compound & symmetry & method & K_0 [GPa] & experiment \\
\hline
cubic perovskite SnPbO₃ & - & r²SCAN & 171 & - \\
Al₃YLa₂O₉ & P-3m1, no. 164 & GGA-PBE & 194 & - \\
Al₂GaIn₃N₆ & P3m1, no. 156 & MACE-MPA-0+D3(BJ) (machine-learned potential) & 142 & - \\
ordered Mg₀.₅Zn₀.₅Se & R3m, no. 160 & GGA-PBEsol & 55 & - \\
Sn & I4/mmm, no. 139 & GFN1-xTB (tight binding) & 53 & Sn (tetragonal, I41/amd): bulk modulus = 58 GPa (298 K) \\
In₄Ag₆AuCu & Cm, no. 8 & PET-OMat-S (machine-learned potential) & 73 & - \\
TaLi₂AsO₆ & R-3, no. 148 & MACE-MPA-0 (machine-learned potential) & 158 & - \\
Sn₂Ag₃Ni₃ & P4mm, no. 99 & MACE-MPA-0 (machine-learned potential) & 88 & - \\